1. WC-type MoN (space group No. 187): PBEsol+DMFT largest lasting moment of a d shell in the paramagnet 0.079 μB, largest instantaneous moment of a d shell 1.696 μB, mass enhancement of the quasiparticles 1.111
2. Co3Ni5 (space group No. 10): PBEsol+DMFT largest lasting moment of a d shell in the paramagnet 1.176 μB, largest instantaneous moment of a d shell 1.721 μB, mass enhancement of the quasiparticles 2.670
3. CuNb2Sb3 (space group P-4m2), +1.5% uniaxial strain along [001]: PBEsol+DMFT largest lasting moment of a d shell in the paramagnet 0.180 μB, largest instantaneous moment of a d shell 1.770 μB, mass enhancement of the quasiparticles 1.135
4. FeRuY2Zn (space group No. 44): PBEsol+DMFT largest lasting moment of a d shell in the paramagnet 1.791 μB, largest instantaneous moment of a d shell 2.306 μB, mass enhancement of the quasiparticles 3.163
5. InNi2Sb (space group No. 187): PBEsol+DMFT largest lasting moment of a d shell in the paramagnet 0.066 μB, largest instantaneous moment of a d shell 0.975 μB, mass enhancement of the quasiparticles 1.258
6. Ni4Pt (space group No. 87), uniaxial strain ∥ [110]: -3%: PBEsol+DMFT largest lasting moment of a d shell in the paramagnet 0.330 μB, largest instantaneous moment of a d shell 1.051 μB, mass enhancement of the quasiparticles 2.048
7. KNbSe2 (space group No. 194): PBEsol+DMFT largest lasting moment of a d shell in the paramagnet 0.000 μB, largest instantaneous moment of a d shell 1.697 μB
8. Sc2RuPt (space group P4/mmm), +2% biaxial strain in the (100) plane: PBEsol+DMFT largest lasting moment of a d shell in the paramagnet 0.033 μB, largest instantaneous moment of a d shell 1.422 μB, mass enhancement of the quasiparticles 1.017
9. RuAl3 (space group Cmcm): PBEsol+DMFT largest lasting moment of a d shell in the paramagnet 0.045 μB, largest instantaneous moment of a d shell 1.362 μB, mass enhancement of the quasiparticles 1.057
10. Nb4AuSiC2 (space group P-6m2): PBEsol+DMFT largest lasting moment of a d shell in the paramagnet 0.068 μB, largest instantaneous moment of a d shell 1.692 μB, mass enhancement of the quasiparticles 1.065
11. ordered Hf0.5Zr0.5V5 (space group No. 12), under biaxial strain of +1.6% in the (001) plane: PBEsol+DMFT largest lasting moment of a d shell in the paramagnet 0.760 μB, largest instantaneous moment of a d shell 2.056 μB, mass enhancement of the quasiparticles 1.443
12. CrNNb (space group No. 129), uniaxial strain ∥ [001]: -1%: PBEsol+DMFT largest lasting moment of a d shell in the paramagnet 0.094 μB, largest instantaneous moment of a d shell 1.912 μB, mass enhancement of the quasiparticles 1.216
13. LiTiRhPb (space group F-43m), +1% uniaxial strain along [001], other dimensions held: PBEsol+DMFT largest lasting moment of a d shell in the paramagnet 0.028 μB, largest instantaneous moment of a d shell 1.643 μB
14. NbZr2CN2 (space group Imm2), on the lattice of HfZr2CN2: PBEsol+DMFT largest lasting moment of a d shell in the paramagnet 0.115 μB, largest instantaneous moment of a d shell 1.639 μB, mass enhancement of the quasiparticles 1.062
15. MnNi3S4 (space group No. 215), under biaxial strain of -2.25% in the (110) plane: PBEsol+DMFT largest lasting moment of a d shell in the paramagnet 0.100 μB, largest instantaneous moment of a d shell 1.979 μB, mass enhancement of the quasiparticles 1.340
16. Nb2Si6Zr (space group No. 21): PBEsol+DMFT largest lasting moment of a d shell in the paramagnet 0.035 μB, largest instantaneous moment of a d shell 1.715 μB, mass enhancement of the quasiparticles 1.045
17. VW2 (space group I4/mmm), +3% shear strain between [001] and [110]: PBEsol+DMFT largest lasting moment of a d shell in the paramagnet 0.063 μB, largest instantaneous moment of a d shell 1.781 μB, mass enhancement of the quasiparticles 1.077
18. As2Cu3O8 (space group No. 2): PBEsol+DMFT (remark: not the ground state) largest lasting moment of a d shell in the paramagnet 0.919 μB, largest instantaneous moment of a d shell 0.968 μB
19. ZrTiCSe (space group P-6m2): PBEsol+DMFT largest lasting moment of a d shell in the paramagnet 0.080 μB, largest instantaneous moment of a d shell 1.554 μB, mass enhancement of the quasiparticles 1.119
20. Al2AuNb (space group No. 123), under biaxial strain of +1% in the (100) plane: PBEsol+DMFT largest lasting moment of a d shell in the paramagnet 0.111 μB, largest instantaneous moment of a d shell 1.728 μB, mass enhancement of the quasiparticles 1.101
21. Co2B (space group I4/mcm): PBEsol+DMFT largest lasting moment of a d shell in the paramagnet 0.461 μB, largest instantaneous moment of a d shell 1.494 μB, mass enhancement of the quasiparticles 1.781
22. CoRuScZr (space group No. 216): PBEsol+DMFT largest lasting moment of a d shell in the paramagnet 0.298 μB, largest instantaneous moment of a d shell 1.461 μB, mass enhancement of the quasiparticles 1.434
23. Mo2O3 (space group No. 167): PBEsol+DMFT largest lasting moment of a d shell in the paramagnet 0.000 μB, largest instantaneous moment of a d shell 1.626 μB, mass enhancement of the quasiparticles 1.140
24. YTi2Mn3 (space group P4/mmm): PBEsol+DMFT largest lasting moment of a d shell in the paramagnet 1.297 μB, largest instantaneous moment of a d shell 2.330 μB, mass enhancement of the quasiparticles 2.141
25. Al3CuRu2 (space group No. 65): PBEsol+DMFT largest lasting moment of a d shell in the paramagnet 0.054 μB, largest instantaneous moment of a d shell 1.352 μB, mass enhancement of the quasiparticles 1.077
26. 2H-VS2 (space group P63/mmc): PBEsol+DMFT largest lasting moment of a d shell in the paramagnet 0.480 μB, largest instantaneous moment of a d shell 1.798 μB, mass enhancement of the quasiparticles 1.501
27. ordered Ni2Si0.5Ge0.5 (space group No. 74): PBEsol+DMFT largest lasting moment of a d shell in the paramagnet 0.016 μB, largest instantaneous moment of a d shell 0.985 μB, mass enhancement of the quasiparticles 1.205
28. LiPd7 (space group No. 225): PBEsol+DMFT largest lasting moment of a d shell in the paramagnet 0.106 μB, largest instantaneous moment of a d shell 0.703 μB, mass enhancement of the quasiparticles 1.222
29. BMgPdRh2 (space group No. 123): PBEsol+DMFT largest lasting moment of a d shell in the paramagnet 0.167 μB, largest instantaneous moment of a d shell 1.166 μB, mass enhancement of the quasiparticles 1.246
30. MgO2V (space group No. 12), uniaxial strain ∥ [100]: +2%: PBEsol+DMFT largest lasting moment of a d shell in the paramagnet 2.891 μB, largest instantaneous moment of a d shell 2.969 μB
31. Ba2Cu3S5 (space group No. 65): PBEsol+DMFT largest lasting moment of a d shell in the paramagnet 0.030 μB, largest instantaneous moment of a d shell 0.483 μB, mass enhancement of the quasiparticles 1.007
32. AsN2SbTi4 (space group No. 187): PBEsol+DMFT largest lasting moment of a d shell in the paramagnet 0.141 μB, largest instantaneous moment of a d shell 1.576 μB, mass enhancement of the quasiparticles 1.173